Calculated properties

LaTa2Fe3 [P4/mmm], (101) surface, 11.6 Å film | GGA-PBEsol | density of states within about 0.2 eV of the Fermi level: 1.016 states/eV per atom
CoMoAs2 [P63/mmc], (10-10) surface, 11.8 Å film | r²SCAN | density of states within about 0.2 eV of the Fermi level: 0.693 states/eV per atom
V6Cr3MoAl2 [I4mm, #107] | SevenNet-l3i5 (machine-learned potential) | transverse speed of sound in a polycrystal: 2.883 km/s | elastic Debye temperature: 406.4 K
stannite-type copper zinc tin sulfide, manganese-for-copper substitution, 1 out of 8 | HSE (remark: doubtful: the moment doesn't fit the electron count, so bands are partly filled on this k-mesh) | theoretical widest gap near the Fermi level: 0.921 eV | theoretical gap between filled and empty levels: 0.000 eV | net spin moment of the cell: 4.75 μB | largest spin moment on one atom: 4.425 μB